Crystal  Symmetry  System  Theory  Remark  Result
CuZn3InS5  P1  (01-1) surface  r2SCAN  -  surface energy σ 0.41 J/m²
monoclinic Gd$_3$B$_2$O$_6$F$_3$  C2/c, #15  -  r2SCAN  the magnetic order is undecided  magnetization M 0.50 μ_B/atom
YAM (Al$_2$Y$_4$O$_9$)  -  neutral vacancy on the O sublattice, at the O-rich extreme  r2SCAN  -  formation enthalpy 6.09 eV
NaBiO2  C2/c  (010) surface  r2SCAN  -  surface energy σ 0.22 J/m²